Computed values

| crystal | case | theory | remark | 0 K thermochemical threshold energy [eV] |
|---|---|---|---|---|
| gas-phase electron–AsFCl collision process yielding the AsF⁺ fragment ion, a neutral Cl atom and 2 free electrons | - | CCSD(T)//ωB97X-D3(BJ) | not checked against measurements | 12.53 |
| gas-phase ion-pair formation e⁻ + InH2(OEt) → InH(OEt)⁺ + H⁻ + e⁻ | - | ωB97M-V//ωB97X-D3(BJ) | not checked against measurements | 8.98 |
| loss of F⁻ from PtOF₂ on gas-phase electron attachment to leave neutral PtOF | - | B2GP-PLYP-D3(BJ)//ωB97X-D3(BJ) | not checked against measurements; a ground state's spin is unsure | -0.78 |
| the gas-phase dissociative ionization e⁻ + SnMe(vinyl) → Sn(vinyl)⁺ + CH3 + 2 e⁻ | - | B2GP-PLYP-D3(BJ)//ωB97X-D3(BJ) | not checked against measurements | 9.01 |
| the gas-phase dissociative ionization e⁻ + Nb(NtBu)(OH)3 → Nb(NtBu)(OH)2 + OH⁺ + 2 e⁻ | - | B2GP-PLYP-D3(BJ)//ωB97X-D3(BJ) | not checked against measurements | 18.02 |
| the gas-phase dissociative ionization e⁻ + FeCpCl(CO)2 → FeCpCl(CO) + CO⁺ + 2 e⁻ | - | PBE0-D3(BJ)//ωB97X-D3(BJ) | not checked against measurements; a ground state's spin is unsure | 14.93 |
| the gas-phase dissociative ionization e⁻ + GeHEt2 → GeEt2⁺ + H + 2 e⁻ | - | PBE0-D3(BJ)//ωB97X-D3(BJ) | not checked against measurements | 9.76 |
| gas-phase dissociative electron attachment e⁻ + Ru(EtCp)(CO)2 → Ru(CO)2 + EtCp⁻ | - | r2SCAN-D4//ωB97X-D3(BJ) | not checked against measurements | 2.45 |
| the gas-phase ion-pair formation e⁻ + MoSCl2 → MoSCl⁺ + Cl⁻ + e⁻ | - | CCSD(T)//ωB97X-D3(BJ) | not checked against measurements; some of this molecule's thresholds have a large triples correction; spin-contaminated | 8.84 |
| dissociative ionization of gaseous AsHBr₂ into AsHBr + Br⁺ + 2 e⁻ by electron impact | - | CCSD(T)//ωB97X-D3(BJ) | not checked against measurements | 14.20 |
| H⁻ + C channel in DEA to gaseous CH | - | ωB97M-V//ωB97X-D3(BJ) | not checked against measurements | 2.70 |
| electron-attachment-induced dissociation of gaseous InCl₃(py) into InCl₂(py) and a free Cl⁻ ion | py: pyridine | B2GP-PLYP-D3(BJ)//ωB97X-D3(BJ) | not checked against measurements | 0.50 |
| gas-phase dissociative electron attachment e⁻ + NbEtCl4 → NbCl4⁻ + C2H5 | - | ωB97M-V//ωB97X-D3(BJ) | not checked against measurements | -1.22 |
| gas-phase dissociative electron attachment e⁻ + Si(NH2)(NMe2) → Si(NMe2) + NH2⁻ | - | CCSD(T)//ωB97X-D3(BJ) | not checked against measurements | 3.46 |
| gas-phase ion-pair formation e⁻ + ZrEtCl → ZrEt⁺ (rearranged) + Cl⁻ + e⁻ | - | ωB97M-V//ωB97X-D3(BJ) | not checked against measurements; a ground state's spin is unsure | 7.46 |
| gas-phase ion-pair formation e⁻ + Ru(EtCp)(CO)2 → Ru(CO)2⁺ + EtCp⁻ + e⁻ | - | ωB97M-V//ωB97X-D3(BJ) | not checked against measurements | 9.72 |
| gas-phase electron–TiCl₃(OAc) collision process yielding the TiCl₂(OAc)⁺ fragment ion, a neutral Cl atom and 2 free electrons | - | B2GP-PLYP-D3(BJ)//ωB97X-D3(BJ) | not checked against measurements | 11.19 |
| the gas-phase dissociative electron attachment e⁻ + V(O)Me2 → VMe2 + O⁻ | - | ωB97M-V//ωB97X-D3(BJ) | not checked against measurements; unsure, as CCSD(T) disagrees | 4.75 |
| F-loss channel forming GeH₃⁻ in DEA to gaseous GeH₃F | - | r2SCAN-D4//ωB97X-D3(BJ) | not checked against measurements | 3.68 |
| gas-phase dissociative electron attachment e⁻ + MoCl4(NEt2) → MoCl3(NEt2)⁻ + Cl | - | r2SCAN-D4//ωB97X-D3(BJ) | not checked against measurements | 0.65 |
| gas-phase ion-pair formation e⁻ + RhCp(OH2) → RhCp⁻ + H2O⁺ + e⁻ | - | ωB97M-V//ωB97X-D3(BJ) | not checked against measurements | 12.51 |
| the gas-phase dissociative electron attachment e⁻ + SiMe3(NCO) → SiMe2(NCO)⁻ + CH3 | - | PBE0-D3(BJ)//ωB97X-D3(BJ) | not checked against measurements | 2.45 |
| O-loss channel forming MoO₂⁻ in DEA to gaseous MoO₃ | - | ωB97M-V//ωB97X-D3(BJ) | not checked against measurements | 3.61 |
| gas-phase electron–WO(OH)₂ collision process yielding the W(OH)₂⁺ fragment ion, a neutral O atom and 2 free electrons | - | CCSD(T)//ωB97X-D3(BJ) | not checked against measurements; a large triples correction | 14.61 |